Calculated properties

Compound; Space group; System; Method; Remark; Result
2H-WSe2:Si (P63/mmc, [Si] = 6.7×10²⁰ cm⁻³, 2.08% of Se sites); -; ordered uncharged dopants in a bulk layered crystal, r2SCAN+rVV10-optimized lattice of the undoped material, spin-orbit effects ignored; r²SCAN on r²SCAN+rVV10 geometries; not checked against measurements; "doping-induced shift of the lowest level of the split conduction band edge -0.061 eV; fraction of conduction-band-edge spectral weight in the lowest of the split levels 30 %; dopant-induced shift of the second-lowest CBM sublevel 0.038 eV; spectral weight (split conduction band edge, 2nd-lowest level) 60 %"
monoclinic gallium(III) oxide; -; Ca on the Ga site neighboring Cl on the O site, charge-state-specific ground-state geometry; HSEsol; "its two charges lie on unlike sites or axes; not checked against measurements"; "(2+/1+) double donor level above the valence band 0.37 eV; rate of change with pressure of ET − EV for the (+2/+1) level 21 meV/GPa; linear pressure coefficient of E_CBM − ε(+2/+1) 24 meV/GPa"
O vacancy near the interface of SiO2 on the polar faces of Al0.25Ga0.75N; -; 5.9 Å into the amorphous SiO2 from interface 1, the metal face, (0001), of Al0.25Ga0.75N against SiO2, total charge 0, reaction: among the atoms of Si-Si + a free H atom, a step that forms Si-H; LC-ωPBE; "one path at one site in one model; not checked against measurements"; relative energy of the final state, neutral site plus free H atom as reference -3.23 eV
Y2Si2O7 (amorphous); -; reaction Y-O + NH3 → Y-NH2 + H-O of one molecule with one Y-O bond, minimum from a search over such bonds; r²SCAN+rVV10; "this method missed its lab check on reaction energies; a learned potential made the glass; the search is unsure in glasses with a metal; the attacked bond doesn't fully break"; energy of reaction from the separated gas molecule and glass, negative when energetically favored -0.60 eV
MgZnO2, Pmc2₁ phase, with 12.5% of Zn replaced by Al (2.6 × 10^21 cm^-3); -; ordered alloy, periodically repeated neutral dopants, lattice constants fixed at the undoped r2SCAN values, no SOC; TASK on r²SCAN geometries; not checked against measurements; "carrier group velocity at the Fermi surface divided by that of the pristine host band, corrected for the array's zone folding 0.99; band-unfolding weight on the Fermi surface 97 %; Al-derived fraction of the band at the Fermi level EF 1.3 %; projected weight of the undoped band on the atom to be replaced, at the Fermi surface 4.3 %"
amorphous In-Zn oxide (In:Zn = 1:2); -; "O atom (bonded to 1 In and 3 Zn; 3.31 Å from the defect) at an O vacancy (charge +2; the missing O was bonded to 2 In and 2 Zn; nearest metals Zn at 2.1 Å, Zn at 2.3 Å, In at 2.4 Å, In at 2.4 Å and Zn at 2.8 Å)"; r2SCAN meta-GGA; "not checked against measurements; a learned potential made the glass; includes a lasting rearrangement of the glass; without the cell's charged background, about 0.2 eV higher per unit of positive charge; with the core hole its sign may differ"; "O 1s binding energy shift without final-state effects, relative to the O average in the defect-free film 0.46 eV; initial-state ΔBE(O 1s) vs. the same atom without the defect 0.19 eV"
near-interfacial V_O in an amorphous Al2O3/SiO2 bilayer, both layers amorphous; -; 5.2 Å into the amorphous Al2O3 from interface 1, total charge +2, reaction: H in the O vacancy + H on a nearby anion → the vacancy + H2; HSE06 + transition-state theory with a kT/h prefactor; "one path at one site in one model; an end point may not be fully relaxed; may include a change elsewhere in the stack; not checked against measurements"; "log10 of the ZPE-corrected forward rate constant in s⁻¹ at 125 °C 7.3; log10 of the ZPE-corrected forward rate constant in s⁻¹ at 400 °C 9.8"
hydroxyl-covered (0001) face of alpha-Al2O3 bearing 15.3 bridged OH groups per square nanometre; -; "surface O atom (bonded to H and 2 Al, and to Al of the adsorbate; 0.1 Å above the adsorbate-free surface's top heavy atom) beside the adsorbed product of the step O-H* + O-AlBr2* → (O)2AlBr* + HBr (earlier: AlBr3 monomer binds at O-H and loses Br as HBr), adsorption density 0.73 nm⁻²"; r²SCAN ΔSCF on r²SCAN+rVV10 geometries; "its lab check passed, but had no case like this; the product may have lower forms"; "EB(O 1s) (adsorbate-free surface E_vac = 0, calibrated to one experimental line) 537.06 eV; binding energy offset of the oxygen 1s photoemission peak from the substrate's own peak 2.82 eV; initial-state component of the O 1s binding energy shift with respect to the substrate line 2.05 eV; final-state contribution to the O 1s core-level shift relative to the substrate peak 0.77 eV"
aqueous cleavage of the Si-H bond of Si(OH)3-H by F⁻ with NH4⁺; -; associative mechanism, 3 additional explicit waters, preformed etchant complex at 1 mol/L; PBE0-D3(BJ)/SMD//B3LYP-D4; this method missed its lab check; "ΔG‡(25 °C, largest rise from reactants or any earlier minimum) 69.8 kJ/mol; lg(k/s⁻¹) per bond from Eyring theory at 25 °C and c(preassociated etchant) = 1 mol/L 0.6"
Tm-doped monoclinic Hf0.5Zr0.5O2 (P21/c) with Tm on 6.25% of cation sites and charge-compensating vacancies on 1.56% of O sites; -; stress-free, Hf15Zr15Tm2O63 SQS supercell, one configuration; r²SCAN+rVV10; -; "mean Z* of Tm 3.86 e; mean Z* of Hf 5.13 e; mean Z* of Zr 5.22 e; mean Z* of O -2.59 e"
amorphous mixed oxide of indium, gallium and zinc in the atomic proportions 3:2:1; -; "Ga atom (bonded to 5 O; 2.56 Å from the defect) at interstitial H (charge -1; as a hydroxyl; nearest metals Ga at 2.6 Å, In at 2.7 Å, In at 2.8 Å, In at 3.0 Å and In at 3.4 Å)"; LAK on r²SCAN geometries; "such values missed their lab check; a learned potential made the glass; it may ionize in a larger cell; metals trap two of the electrons, and in HSE06 such forms are almost never as stable as charge +1"; C_Q(⁷¹Ga) -27.4 MHz
amorphous GeSe; -; reaction Ge-Ge + NH3 → Ge-NH2 + H-Ge of one molecule with one Ge-Ge bond, at one 2.64 Å bond picked as typical, with the attacked Ge bonded to 2 Se and 1 Ge, and the leaving Ge to 2 Se and 2 Ge at angles of 109°, 111° and 131° to the bond; rev-vdW-DF2 on r²SCAN+rVV10 geometries; "barely checked against measurements; a learned potential made the glass; other bonds change too; probably about 0.2 eV too low, to judge by coupled cluster on molecules; includes a lasting rearrangement of the glass"; E(TS) − E(free molecule) − E(empty glass) 2.33 eV
a-HfO2 (6.7 OH/nm²); -; "band of the O-H stretch of hydrogen-bonded OH bonded to two Hf (the higher in wavenumber of 2 such; one mode per cell) at the reacting site after the step O-HfCl3* + H2O → O-HfCl2(OH)* + HCl (earlier: HfCl4 binds at O-H and loses Cl as HCl), computational cell 1.2 nm² in area"; DFT (PBEsol); "such values missed their lab check in r2SCAN+rVV10; one small patch, and a learned potential made the glass; the product may have lower forms"; harmonic vibrational wavenumber ν̃ 3307 cm-1
Zn-Mo codoped zincblende GaN with 25% and 8.33% of the cations replaced, respectively; -; stress-free, Ga32Zn12Mo4N48 SQS supercell, one configuration; r²SCAN+rVV10; -; "effective coordination number of Ga 3.9; mean bond length of gallium atoms 1.943 Å; effective coordination number of Zn 3.8; mean bond length of zinc atoms 2.008 Å; effective coordination number of Mo 4.0; mean bond length of molybdenum atoms 1.870 Å"
zirconium nitride; Fm-3m, cubic; compressed along the [111] axis, cell otherwise free to relax; r2SCAN meta-GGA; -; "lateral strain ε_lat parallel to [1-10] at 12% axial shortening 3.9 %; lateral strain ε_lat parallel to [1-10] at 14% axial shortening 4.7 %; lateral strain ε_lat parallel to [1-10] at 16% axial shortening 5.6 %; lateral strain ε_lat parallel to [1-10] at 18% axial shortening 6.5 %; lateral strain ε_lat parallel to [1-10] at 20% axial shortening 7.7 %; lateral strain ε_lat parallel to [1-10] at 22% axial shortening 8.9 %"
OH⁻-mediated Mo–O bond scission in the MoO3 model cluster MoO2(OH)-OMoO2OH in water; -; hydrolytic pathway, 1 M etchant, 4 added explicit waters; ωB97M-V/SMD//B3LYP-D4; "this method missed its lab check; includes the metal's uptake of water; the metal may hold too few waters; forms with a further bridge, which can be much lower, were left out"; "complexation free energy at 25 °C (reactant complex minus separated reactants) -93.7 kJ/mol; free energy barrier to Mo–O bond breaking measured from the isolated reactants at 25 °C -55.6 kJ/mol; Gibbs free energy change from the separated reactants to the product complex at 25 °C -72.3 kJ/mol"
regular O atom near the interface of SiO2 on 4H-SiC(1-100); -; 2.0 Å into the amorphous SiO2 from interface 1, total charge +1, reaction: among the atoms of H in a bond of the channel, a step that breaks C-H and forms O-H; r²SCAN + transition-state theory with a kT/h prefactor; "one path at one site in one model; a more direct path may be much lower; not checked against measurements"; "log10 of the ZPE-corrected forward rate constant in s⁻¹ at 125 °C -7.1; log10 of the ZPE-corrected forward rate constant in s⁻¹ at 400 °C 1.3"
amorphous mixed oxide of indium, gallium and zinc in the atomic proportions 3:1:1; -; "O atom (bonded to 3 In and 1 Zn; 2.91 Å from the defect) at interstitial H (charge -1; as a hydroxyl; nearest metals In at 2.7 Å, In at 2.7 Å, In at 2.7 Å, In at 2.8 Å and Ga at 3.1 Å)"; r2SCAN meta-GGA; "such values missed their lab check; a learned potential made the glass; metals trap two of the electrons, and in HSE06 such forms are almost never as stable as charge +1; includes a lasting rearrangement of the glass"; "C_Q (e²qQ/h) of ¹⁷O 3.49 MHz; EFG asymmetry parameter η 0.43"
C54 TiSi2 (131) twin boundary with Al substituting for Ti; -; 2.74 solute atoms per nm², axes named a < b < c; r2SCAN meta-GGA; -; "closest Al-Si approach 2.53 Å; closest Al-Ti approach 2.97 Å; Bader charge qB of the Al impurity 1.77 e; expansion normal to the boundary relative to the clean boundary 0.07 Å"
α-cristobalite SiO2(101) slab terminated by 4.9 single Si–OH groups per nm² of surface; -; "etch step (*O)2SiF2 + HCl(g) + NH3(g) → (*O)SiClF2 + *OH + NH3(g) (HCl breaking the Si-O back bond, with NH3 as the proton's relay; once the site has reacted with 1 HF), simulation box with 1.63 nm² in-plane area"; transition-state theory on RPBE//r²SCAN+rVV10; "r2SCAN+rVV10 missed its lab check on barriers; a higher saddle may lie on the way; a proton is already shared or passed in the adsorbed state; the products lie above the transition state; the saddle covers only a later part of the step"; "log10 of the rate constant in s⁻¹ for passage from the adsorbed state through the TS at 25 °C -9.9; log10 of the rate constant in s⁻¹ for passage from the adsorbed state through the TS at 250 °C -0.2; log10 of the rate constant in s⁻¹ for passage from the adsorbed state through the TS at 600 °C 4.9"
gaseous Sc(Me-amd)(HCOO)Cp; -; Me-amd: N,N'-dimethylacetamidinate; ωB97X-D3(BJ); -; electric dipole moment 3.24 D
InSb:S (F-43m, N_S = 9.0×10²⁰ cm⁻³, 6.25% of Sb sites); -; regular array of uncharged dopant atoms, r2SCAN+rVV10-optimized cell of the undoped host, spin-orbit effects omitted; TASK on r²SCAN geometries; "the same calculation in HSE06 missed its lab check; the mass is rough, as the band is strongly mixed; the sampled k-points may miss some valleys"; "optical (conductivity) effective mass of electrons 0.235 mₑ; unscreened free-carrier plasma energy 2.30 eV"
reaction AlH3(N(CH3)3)* → AlH3* + N(CH3)3* on Al-terminated RuAl(100) precovered with 2.5 acac per nm²; -; 1.61 nm² cell, acac: acetylacetonate; harmonic transition-state theory on r²SCAN+rVV10//rev-vdW-DF2; "the same calculation in rev-vdW-DF2 missed its lab check on clean surfaces' barriers; the barrier may be too high, as the path starts above the reactants' lowest state; may be too fast, as any rise to the separated fragments isn't counted"; "log10(kf/s⁻¹) at 200 °C 4.1; log10(kf/s⁻¹) at 300 °C 5.8; log10(kf/s⁻¹) at 400 °C 7.0; log10 of the reactive sticking coefficient at 300 °C, neglecting site blocking by the layer 0.0"
gaseous GaH3(thf); -; name: trihydrido(tetrahydrofuran)gallium; binary-encounter-Bethe (BEB) theory on G0W0 levels//ωB97X-D3(BJ); not checked against measurements; electron energy at the ionization cross section maximum 76 eV
bare Rh(111); -; band of the symmetric C-H stretch of CH3 bonded to In (2 modes per cell) at the reacting site after the step InMe3 → InMe2* + Me*, 1.0 nm² cell; r²SCAN+rVV10; "such values missed their lab check in r2SCAN+rVV10; the product may have lower forms"; "intensity-weighted ⟨ν̃_harm⟩ 3013 cm-1; anharmonic wavenumber estimated from a Morse potential 2883 cm-1; harmonic frequency of the deuterated isotopologue (D replacing H) 2155 cm-1"
gallium phosphide; F-43m, cubic; Te on P's site at the Ga core of the Lomer edge dislocation, Burgers vector 1/2⟨110⟩, line along ⟨110⟩, glide plane (001), core structure: 5/7 ring, one defect per 15.4 Å of line; HSE06 on r²SCAN geometries; "not checked against measurements; the crystal between the cell's cores is strongly sheared"; "thermodynamically stable defect charge state at the core, midgap Fermi level 1 e; equilibrium charge state q in the bulk for EF = E_VBM + Eg/2 1 e"
gaseous Mo(NtBu)Me2; -; name: (tert-butylimido)dimethylmolybdenum; binary-encounter-Bethe (BEB) theory on Hartree-Fock orbitals with an ωB97M-V threshold; not checked against measurements; 10 eV total electron ionisation (EI) cross-section 0.370 Å²
w-ZnS:Mg with Mg at 41.7% of cation sites; -; no applied stress, one quasirandom Zn28Mg20S48 supercell, single-domain homogeneous reversal by way of the h-BN-type structure; r2SCAN meta-GGA; not checked against measurements; "polarisation switching barrier 236.6 meV per formula unit; energy of the switched state relative to the initial state, with the dopant sites unchanged -0.1 meV per formula unit"
baddeleyite (zirconium dioxide); -; Sc on the Zr site neighboring a H interstitial, charge +1, spin 1/2, about C1 symmetry, nucleus: O with 3 Zr at 2.06 to 2.15 Å, 2.74 Å from the atom with the most spin; PBEsol on HSE06 geometries; a lower, rearranged state exists; "isotropic hyperfine interaction with the oxygen-17 nucleus -4.17 MHz; ¹⁷O anisotropic HFCC A_aniso (A∥ = A_iso + 2A_aniso) -11.4 MHz; CQ(¹⁷O) 1.02 MHz; integrated spin magnetization in the atom's Voronoi volume 0.073 electrons"
gallium arsenide; -; Te on the As site neighboring the Ga vacancy, charge -1, spin 1/2, about Cs symmetry, nucleus: As with 4 Ga at 2.45 to 2.48 Å, 4.06 Å from the atom with the most spin, mean of 2 alike; PBEsol on HSE06 geometries; sensitive to the k-mesh; "⁷⁵As nuclear quadrupole coupling constant 8.24 MHz; integrated spin magnetization in the atom's Voronoi volume 0.042 electrons"
substitutional Cl on the O site in amorphous In-Ga-O (In:Ga = 3:1); -; averaged over sites; HSE06 hybrid DFT; "a learned potential made the glass; not checked against measurements; a lower hop is often missed; one hop doesn't show how mobile it is"; lowest barrier to a single site-to-site hop of Cl, q = +1 1.29 eV
Ge(111) surface covered with adsorbed hydrogen; -; reaction SnCl2(g) + H* → SnHCl2* (insertion in a surface bond) at a surface Ge atom, slab model with a 1.25 nm² lateral cell; transition-state theory on HSE06-D3(BJ)//r²SCAN+rVV10; not checked against measurements; "common logarithm of the barrier-crossing frequency per free site, in s⁻¹, from the gas at 1 Torr and 300 °C -4.7; common logarithm of the barrier-crossing frequency per free site, in s⁻¹, from the gas at 1 Torr and 400 °C -3.8; common logarithm of the barrier-crossing frequency per free site, in s⁻¹, from the gas at 1 Torr and 500 °C -3.1; common logarithm of the rate constant in s⁻¹ for the adsorbed reactant to cross the barrier at 300 °C 0.6; common logarithm of the rate constant in s⁻¹ for the adsorbed reactant to cross the barrier at 400 °C 2.4; common logarithm of the rate constant in s⁻¹ for the adsorbed reactant to cross the barrier at 500 °C 3.7"